Computed values

the vapor-phase ligand metathesis of InH(CH3)2 with BH3 giving InH2(CH3) and BH2CH3 was studied in CCSD(T)//ωB97X-D3(BJ) (remark: not checked against measurements), where its reaction enthalpy ΔHr (298 K) equals -27.1 kJ mol⁻¹.
Within transition-state theory on RPBE with r2SCAN+rVV10's prefactor, a single C adatom on the Mo(211) surface (remark: the same calculation in r2SCAN+rVV10 missed its lab check on barriers) is found to have a rate constant k_hop(25 °C) per path, easiest direction of 0.0069 s⁻¹, a rate constant k_hop(100 °C) per path, easiest direction of 7.4 s⁻¹, a rate constant k_hop(250 °C) per path, easiest direction of 21000 s⁻¹ and a rate constant k_hop(400 °C) per path, easiest direction of 1.7e+06 s⁻¹.
F⁻ attack on a TaO(OH)2-OTaO(OH)2 cluster representing Ta2O5 with Ta–O bond rupture in aqueous medium (6 additional explicit waters, etchant concentration 1 mol/L, via initial coordination of the entering group to the metal) was studied in B3LYP-D4/C-PCM (remark: this method missed its lab check; the metal has fewer neighbors than in many solids, so may react far more easily than its film; the metal may hold too few waters; ωB97M-V's barriers on metals are below measured ones; forms with a further bridge, which can be much lower, were left out), where its Gibbs free energy increase at 25 °C between the two points that define the ωB97M-V barrier equals 44.5 kJ mol⁻¹.
A recoiling P atom in InP in F-43m (bonded to 4 In, 144-atom cell at 0 K, kicked along [0.75 0.4 1], 54° from pointing at a bonded neighbour, on a line that passes 1.4 Å from the P atom 3.9 Å ahead, one trajectory after a recoil of 10.9 eV) was studied in r2SCAN molecular dynamics, where its final number of indium vacancies (V_In) equals 0.00, its final number of phosphorus vacancies (V_P) equals 0.00, its final count of defect atoms (interstitials + shifted atoms + antisites) equals 2, its number of atoms that replaced another atom of the same element equals 1 and its final distance of the primary recoil atom from its original lattice site equals 3.9 Å.
interstitial O near the interface of HfO2 on Si(001) (0.6 Å into the Si from interface 1, the upper (001) face of Si against HfO2, bonded to 2 Si at charge 0, bonded to 1 Hf + 1 Si at charge -2) was studied in HSE06 (remark: one site in one model; its depth differs with its charge), where its net spin polarization N↑ − N↓ in charge state -2 equals 0.00 Bohr magnetons, its d(O–Si), shortest bond of the O atom, q = -2 equals 1.618 Å and its net atomic charge on the O atom from IAO population analysis, charge state -2 equals -0.87 e.
Within r2SCAN with half a core hole, an O atom (neighbours Zn at 1.94 Å (which has 4 O), Zn at 1.99 Å (4 O), Zn at 2.00 Å (4 O), Zn at 2.00 Å (4 O)) in non-crystalline Ga-Zn oxide of metal composition Ga:Zn = 1:2 (pristine, quenched model 2, 1 eV broadening, energies calibrated against the measured ZnO peak) (remark: such values missed their lab check; a learned potential made the glass) is found to have an O K-edge XANES onset energy at σ = 0.25 Mb of 532.31 eV, an absorption-weighted mean photon energy ⟨E⟩ at the O K edge from 528 to 548 eV of 538.72 eV, an O K-edge XAS peak position (1st of 2 peaks) of 536.1 eV and an energy of the 2nd of 2 maxima in the oxygen K-edge X-ray absorption spectrum of 544.3 eV.
Within rev-vdW-DF2, OC(O)CC(O)O adsorbed on Ir(100) is found to have a net QTAIM charge on the adsorbate of -1.28 e, a work-function difference between the surface with and without the adsorbate, one adsorbate per 1.19 nm² of 0.76 eV and a highest harmonic vibrational frequency of the adsorbate of 1778 1/cm.
Tungsten replacing indium (W_In) in GaInZnO4 in R3m (ordered model, q = +3) was studied in r2SCAN + T-matrix (remark: not checked against measurements; the defect's scattering is probably a little low; a charged defect's resonance can depend on the cell's size; the change in the bonds probably reaches beyond the atoms calculated; the real, disordered material conducts heat much less well), where its lowest frequency of resonant phonon scattering, identified from phase shifts, sharp or broad equals 1.6 THz.
Within HSE06 on r2SCAN geometries, an O atom (bonded to 2 In and 2 Ga; 2.86 Å from the defect) at an O vacancy (charge 0; the missing O was bonded to 3 In and 1 Ga; nearest metals In at 1.7 Å, In at 2.0 Å, In at 2.4 Å, Ga at 2.4 Å and Ga at 3.4 Å) in non-crystalline In-Ga oxide of metal composition In:Ga = 1:1 (remark: such values missed their lab check; a learned potential made the glass) is found to have a ¹⁷O quadrupolar coupling constant C_Q of -2.20 MHz.
An ordered alloy with Li on 1 of 16 Ru sites in Ru in P63/mmc (electrically neutral P-6m2 cell of Ru15Li, tensile test along [0001], fully relaxed apart from the imposed strain) was studied in r²SCAN (remark: run without spin, though a magnetic state lies lower at the highest stress), where its volumetric strain at a tensile strain of 15% equals 8.8 %, its volumetric strain at a tensile strain of 17.5% equals 10.2 % and its volumetric strain at a tensile strain of 20% equals 11.6 %.
Boron replacing selenium (B_Se) in Zn4SeS3 in P-43m (chemically ordered alloy) was studied in r²SCAN (remark: the spin is unsure), where its number of unpaired electrons in the +5 charge state equals 0.0, its number of unpaired electrons in the +3 charge state equals 0.0, its number of unpaired electrons in the 0 charge state equals 1, its number of unpaired electrons in the -2 charge state equals 1, its local magnetic moment on the B atom in charge state 0, within its PAW sphere equals 0.27 Bohr magnetons and its local magnetic moment on the B atom in charge state -2, within its PAW sphere equals 0.25 Bohr magnetons.
an O vacancy in the near-interface region of amorphous Al2O3 on a single WSe2 layer (a-Al2O3 side, 3.8 Å from interface 2, site with 3 Al nearest neighbors) was studied in HISS (remark: one site in one model; shallow levels aren't counted; a lower structure may be missing), where its q (stable for all EF in the 1L-WSe2 gap) equals 2 e.
Within r2SCAN with HSE06 band edges + a polaron self-interaction correction, platinum replacing titanium (Pt_Ti) in tetragonal TiPbO3 in P4mm (remark: spin-orbit coupling matters here, and is left out; less sure for a partly filled d or f shell; the host's gap is unsure) is found to have an ε(+1/0) − Ev of 0.43 eV and an Ec − ε(+1/0) of 2.62 eV.
Within r2SCAN on HSE06 geometries, nitrogen replacing oxygen paired with nitrogen replacing oxygen (N_O–N_O) in rutile GeO2 (charge +1, spin 1/2, about C1 symmetry, nucleus: N with 1 N at 1.44 Å and 3 Ge at 1.92 to 2.08 Å, part of the defect, 1.44 Å from the atom with the most spin) (remark: this charge is never the stable one; in a test radical the isotropic part was over 25% off the all-electron value) is found to have an isotropic ¹⁴N hfcc of 3.80 MHz and a dipolar hyperfine coupling T of ¹⁴N (A∥ = A_iso + 2T) of 6.44 MHz.
Within r²SCAN, an O atom (bonded to 2 In and 1 Ga; 3.28 Å from the defect) at interstitial H (charge +1; as a hydroxyl; nearest metals Ga at 2.5 Å, In at 2.6 Å, Ga at 2.7 Å, In at 2.9 Å and Ga at 2.9 Å) in amorphous oxide with a metal composition of In:Ga:Zn = 2:3:1 (remark: such values missed their lab check; a learned potential made the glass) is found to have a ¹⁷O quadrupolar coupling constant C_Q of 5.59 MHz and an asymmetry ηQ of the quadrupole coupling tensor of 0.75.
Fe interstitial within a freestanding 1T-PtSe2 monolayer was studied in HSE06 (remark: not checked against measurements), where its binding energy of the free neutral atom to the sheet (positive if bound) equals 2.07 eV.
The reaction OH(surface) + 1/2 Cl2(g) → Cl(surface) + 1/2 O2(g) + 1/2 H2(g) on reconstructed hydroxylated tetragonal SrTiO3(001) with SrO termination, μ2-OH bridging two Sr plus lattice OH, after substitution of 1.7 OH/nm² by Cl (1.21 nm² supercell) was studied in r2SCAN+rVV10 (remark: not checked against measurements), where its mean ΔE_rxn from zero up to this coverage equals 0.44 eV.
The reaction O-Sn(NMe2)3* + H2O → O-Sn(NMe2)2(OH)* + HNMe2 (co-reactant's ligand exchange; following O-H* + Sn(NMe2)4 → O-Sn(NMe2)3* + HNMe2; the grafted Sn is bonded to one O and one OH of the surface) on OH-terminated β-Ga2O3(010) with 5.8 terminal OH/nm² plus 5.8 bridging OH/nm² (1.37 nm² supercell) was studied in r2SCAN+rVV10 (remark: the reference surface relaxed to a lower form), where its Sn–O distance for the bond formed in the reaction, in the product equals 2.29 Å and its H–O distance for the bond formed in the reaction, in the product equals 0.96 Å.
An O atom (bonded to 4 Zn; 3.22 Å from the defect) at an O vacancy (charge 0; the missing O was bonded to 1 Ga and 3 Zn; nearest metals Zn at 1.5 Å, Zn at 1.6 Å, Zn at 1.6 Å, Ga at 2.6 Å and Zn at 3.2 Å) in non-crystalline Ga-Zn oxide of metal composition Ga:Zn = 1:5 was studied in r²SCAN (remark: not checked against measurements; a learned potential made the glass; with the core hole its sign may differ), where its initial-state O 1s core-level binding energy shift relative to the O average in the defect-free film equals -0.14 eV and its initial-state O 1s core-level shift (CLS) from the same atom's binding energy in the pristine structure equals -0.18 eV.
Mn on Si's site in 3C-SiC in F-43m (net spin 2 μB at charge +1 and 3 μB at charge 0) was studied in HSE06, where its ΔQ in the one-dimensional configuration coordinate diagram (+1/0) equals 0.84 amu^½ Å and its max. atomic displacement, +1/0 equals 0.07 Å.
Within rev-vdW-DF2, an ordered monolayer of the amine C10H6F17N (R-NH2 → RNH2*, R = 1H,1H,2H,2H-perfluorodecyl) on pristine (1-102) face of the α polymorph of Al2O3 (packing density 3.08 molecules/nm², 3 per supercell) is found to have a no. of gauche bonds in tails of 1 per cell, a number of adsorbate–surface bonds averaged over the molecules of 1 per molecule and a mean bond length between adsorbate N and surface Al of 2.02 Å.
the aqueous oxidation of the Al-N bond of AlCl2(H2O)-NH2 (a cluster model of AlN) by H2O2 (3 further explicit waters, etchant at 1 mol/L, multistep oxidation) was studied in ωB97M-V/SMD//B3LYP-D4 (remark: this method missed its lab check; B3LYP-D4 and ωB97M-V disagree, so the saddle may be misplaced; probably too high, as this functional overestimates saddles with a long O-O bond; the metal has fewer neighbors than in many solids, so may react far more easily than its film; the metal may hold too few waters; ωB97M-V's barriers on metals are below measured ones), where its gas-phase electronic energy component of the Gibbs free energy of activation at 25 °C equals 143.6 kJ mol⁻¹, its continuum solvation term of the activation Gibbs energy ΔG‡ at 25 °C equals 33.6 kJ mol⁻¹, its zero-point energy contribution to the Gibbs free energy of activation at 25 °C equals -10.2 kJ mol⁻¹, its finite-temperature enthalpy correction to the Gibbs free energy barrier (without ZPVE) at 25 °C equals 1.2 kJ mol⁻¹ and its -TΔS term in the Gibbs free energy barrier at 25 °C equals -3.5 kJ mol⁻¹.
Within HSE06 ΔSCF on r2SCAN+rVV10 geometries, an F atom (in BF2; bonded to B, and to Si of the surface) of reacted BF3 (split into BF2 (on N and Si) and F (on Si)) on bare (0001) β-Si3N4 (coverage = 0.67/nm2) (remark: its lab check passed, but had no case like this; the surface is metastable, as it has a lower form; other products may be lower) is found to have a binding energy Eb of the fluorine 1s level with respect to the vacuum level of the surface without adsorbates (calibrated to one measured line) of 694.67 eV.
Within DD-PBE0 on HSE06 geometries, hafnium replacing lanthanum paired with nitrogen replacing oxygen (Hf_La–N_O) in hexagonal La2O3 (charge +1, spin 1/2, on the O site with 6 La at a mean 2.73 Å, about C1 symmetry, nucleus: Hf with 5 O at 2.04 to 2.19 Å and 1 N at 2.32 Å, part of the defect, 2.32 Å from the atom with the most spin) (remark: this charge is never the stable one) is found to have a site spin magnetisation (Voronoi-cell integration) of -0.012 electrons.
Within transition-state theory on r2SCAN+rVV10 with RPBE's prefactor, an isolated Ti atom adsorbed at the B-type ledge of Co(0001) (triangular microfacet geometry) (remark: this method missed its lab check on barriers; the search for paths was incomplete; only a scale, as the barrier is under 3 kT) is found to have an adatom jump rate per path on the terrace at 250 °C of 2e+11 s⁻¹ and an adatom jump rate per path on the terrace at 400 °C of 3.7e+11 s⁻¹.
Within PBE0-D3(BJ)/SMD//B3LYP-D4, Ge–Si bond cleavage in Ge(OH)3-SiH3 (SiGe cluster model) by HF2⁻ and NH4⁺ in aqueous solution (explicit solvation by 3 extra waters, 1 molar etchant in preassociated form, associative channel, distinct from the lowest channel identified) (remark: this method missed its lab check; ωB97M-V's barriers for Ge and SiGe are far above those from measured etch rates) is found to have a ΔG‡ at 25 °C (maximum rise in G from the reactants or any prior minimum) of 160.2 kJ mol⁻¹.
Within r²SCAN, diffusion of N on interstitial sites along the (101) twin boundary in TiSi2 of C54 type (conventional cell with a the shortest and c the longest edge) (remark: not checked against measurements) is found to have an energy change on moving the defect from bulk TiSi2 to the boundary (negative if energetically favourable) of -0.47 eV.
An ordered monolayer of the thiol C4H10S (R-SH → RS* + H*, R = butyl, H* on a surface anion) on clean (110) facet of RuO2 (packing density 5.1 molecules/nm², 2 per supercell) was studied in BEEF-vdW on rev-vdW-DF2 geometries (remark: this kind of calculation missed its lab check; r2SCAN+rVV10's magnetism here may be an artefact; such changes were mostly too negative; without spin, though the layer may be magnetic), where its coating-induced work function change equals -2.15 eV.
Within detailed balance with unit sticking on r2SCAN+rVV10//rev-vdW-DF2, CH3C(O)CHCCH2 on η2-CuAl(001), Al/Cu termination, axes chosen so that b < c < a (remark: the same calculation in rev-vdW-DF2 missed its lab check on binding energies) is found to have a log10(k_des/s⁻¹) at 200 °C of -16.7, a log10(k_des/s⁻¹) at 300 °C of -10.4 and a log10(k_des/s⁻¹) at 400 °C of -6.1.
The etch step CF4(g) → CF3 (on 3 Mo) + F (on 1 Mo) (CF4 breaking its C-F bond) on bare beta-Mo2N(001) (1.44 nm² supercell) was studied in r2SCAN+rVV10 (remark: its electronic state is in doubt; r2SCAN+rVV10's magnetism here may be an artefact; the surface is metastable, as it has a lower form), where its F-C separation at the saddle point (bond broken in the reaction) equals 1.82 Å and its lower bound on the imaginary frequency of the first-order saddle point equals 489 1/cm.
A C atom (bonded to H, 2 C and Mg; C-C 1.37 to 1.45 Å, C-Mg 2.52 Å; one of 2 alike) of intact adsorbed MgCp2 on unpassivated germanium (100) in the p(2×2) tilted-dimer structure (coverage = 0.78/nm2) was studied in r2SCAN+rVV10 (remark: partly dissociated, with a bond stretched by over 18%), where its interatomic distance between bonded C and H atoms equals 1.08 Å and its height along the surface normal, measured from the adsorbate-free slab's topmost heavy atom equals 3.1 Å.
Within r²SCAN, dissolved Cd in Nb4N3 in I4/mmm (element-rich limits at μi = μi(pure element) or where a vacancy formation energy reaches zero, other compounds neglected) (remark: not checked against measurements) is found to have an equilibrium activation energy for diffusion by the interstitial mechanism, relative to its most stable site (Nb-rich limit) of 7.15 eV and an equilibrium activation energy for diffusion by the interstitial mechanism, relative to its most stable site (N-rich limit) of 8.78 eV.